DFT results

## a shorted capacitor of tetragonal (P4mm) PbTiO3 (001) on SrO-ended SrRuO3(001) and under Ag(001), 17 cation planes thick, ending in TiO2, cubic perovskite SrRuO3 and fcc Ag strained to fit the film, abrupt single-domain model, polarized away from the top interface, planes counted from the interface that the polarization points away from
r2SCAN+rVV10 results
remark: not checked against measurements; the top electrode is strained by up to 5.0%
average atoms-in-molecules (AIM) charge per cation in cation layer 7: 2.31 e
average atoms-in-molecules (AIM) charge per cation in cation layer 8: 1.43 e
average atoms-in-molecules (AIM) charge per cation in cation layer 9: 2.31 e
average atoms-in-molecules (AIM) charge per cation in cation layer 10: 1.43 e
average atoms-in-molecules (AIM) charge per cation in cation layer 11: 2.31 e
average atoms-in-molecules (AIM) charge per cation in cation layer 12: 1.43 e

## shorted metal-ferroelectric-metal structure of Pca2_1 Hf0.5Zr0.5O2(001) with W(110) as top and bottom electrodes, 8 cation planes thick, ordered alloy, bcc W strained to fit the film, abrupt single-domain model, polarization counted from cubic fluorite, polarized from bottom to top, with one added O atom in the top electrode, one per 79 Å², neutral cell, planes counted from the interface that the polarization points away from
r2SCAN+rVV10 results
remark: not checked against measurements
average atoms-in-molecules (AIM) charge per cation in cation layer 7: 2.66 e
average atoms-in-molecules (AIM) charge per cation in cation layer 8: 2.28 e